{"compound": "IrRh3", "space_group": "Pmmm", "system": "(110) surface, 10.9 Å film", "method": "SOGGA", "work function [eV]": 5.32}
{"compound": "Ag₃Sn", "space_group": "I4/mmm", "system": "(100) slab, 4.2 Å film", "method": "DFT (r2SCAN)", "remark": "doubtful: the k-mesh, or the interpolation on it, may be too coarse", "density of states within about 0.2 eV of the Fermi level [states/eV per atom]": 0.468}
{"compound": "Sr₃Mg₂", "space_group": "P4/mmm", "method": "r²SCAN+SOC", "volume [Å³ per atom]": 41.0}
{"compound": "CdAl₄As₄Se", "space_group": "R3m", "system": "(11-20) slab, 4.0 Å film", "method": "hybrid DFT (HSE06)", "electron affinity [eV]": 3.33}
{"compound": "Sc₃As₂S", "system": "film with its surfaces parallel to the (10-10) planes, about 10 Å thick ({211} on the underlying cubic axes)", "method": "DFT (LDA)", "work function [eV]": 3.53}
{"compound": "Sn₃Cd₂S₅", "space_group": "C2/m", "method": "DFT (r2SCAN)", "remark": "doubtful: the gap is so narrow that the bands may be inverted", "hole mass (harmonic mean over directions) [m_e]": 0.199}
{"compound": "ScCo₂NiC", "space_group": "P4/mmm", "system": "neutral cobalt-on-nickel antisite defect (Co_Ni), 30-atom cell", "method": "r²SCAN+rVV10", "density of states within about 0.4 eV of the Fermi level [states/eV per atom]": 0.635}
{"compound": "CaTi2O4", "space_group": "Cmcm", "system": "Fe substituting for Ti, 1 in 12", "method": "DFT (PBEsol)", "substitution energy [eV]": 3.56}
{"compound": "Ti3Ir2Si3", "space_group": "Cmcm", "system": "neutral Si vacancy (next to 2 Ir and 7 Ti), 48-atom cell, from the pure elements", "method": "DFT (PBEsol)", "formation energy [eV]": 4.07}
{"compound": "Hf4Zr3Ti3CuRh", "space_group": "R3m", "method": "DFT (r2SCAN)", "density of states within about 0.4 eV of the Fermi level [states/eV per atom]": 1.128}
{"compound": "Fe3Co", "space_group": "I4/mmm", "method": "PBEsol+DMFT", "largest lasting moment of a d shell in the paramagnet [μB]": 2.010, "largest instantaneous moment of a d shell [μB]": 2.450}
{"compound": "Y₆P₃TeSe₂", "space_group": "P-1", "system": "substitutional sulfur impurity at the selenium site (S_Se), 1 in 6", "method": "SCAN+rVV10", "remark": "doubtful: it includes the strain energy of another functional's geometry", "substitution energy [eV]": -0.38}
{"compound": "Li₉NS₃", "space_group": "Pm-3m", "system": "neutral nitrogen-on-sulfur antisite defect (N_S), 52-atom cell, from the pure elements", "method": "DFT (PBEsol)", "formation energy [eV]": 4.61}
{"compound": "CaAlF₆", "space_group": "Fm-3m", "system": "neutral calcium-on-aluminum antisite defect (Ca_Al), 32-atom cell, from the pure elements", "method": "DFT (LDA)", "remark": "doubtful: it includes the strain energy of another functional's geometry", "formation energy [eV]": 5.87}
{"compound": "CaRuO3", "space_group": "R-3c", "system": "(11-20) surface, 8.2 Å film", "method": "SevenNet-l3i5 (machine-learned potential)", "surface energy [J/m²]": 0.98}
{"compound": "Ti₄IrCo", "space_group": "P4/mmm", "method": "DFT (r2SCAN)", "formation energy [eV per atom]": -0.53}
{"compound": "Zr₄AuN₃", "space_group": "P6₃/mmc", "method": "DFT (r2SCAN)", "lattice constant a [Å]": 3.267, "lattice constant c [Å]": 24.67}
{"compound": "KBaCoH₆", "space_group": "F-43m", "system": "neutral potassium vacancy (V_K), 36-atom cell", "method": "r²SCANh", "net spin moment of the cell [μB]": 1}
{"compound": "GeHfO₃", "space_group": "R3m", "system": "substitutional tantalum impurity at the hafnium site (Ta_Hf), 1 in 9", "method": "DFT (PBEsol)", "net spin moment of the cell [μB]": 1, "largest spin moment on one atom [μB]": 0.300}
{"compound": "stannic oxide", "space_group": "P6₃/mmc", "method": "MS2", "electron effective mass [electron masses]": 0.25, "experiment": "SnO2 (P42/mnm): electron mass = 0.3 m_e (density-of-states)"}
{"compound": "YbAu₄", "space_group": "C2/m", "system": "substitutional indium impurity at the gold site (In_Au), 1 in 24", "method": "DFT (r2SCAN)", "remark": "doubtful: two programs disagree under PBEsol", "density of states within about 0.4 eV of the Fermi level [states/eV per atom]": 3.010}
{"compound": "Sr₈RuIrO₁₂", "space_group": "R-3", "method": "optB88-vdW", "remark": "doubtful: the smearing may have much effect on the result", "calculated band gap [eV]": 0.19}
{"compound": "HfZn₃Ga₃", "space_group": "R-3m", "method": "DFT (LDA)", "remark": "doubtful: it includes the strain energy of another functional's geometry", "formation energy [eV per atom]": -0.18}
{"compound": "Cu₂HgGeSSe₃", "space_group": "Cm", "system": "(010) slab, 8.0 Å film", "method": "PET-MAD-S 1.6 (machine-learned potential)", "surface energy [J/m²]": 0.45}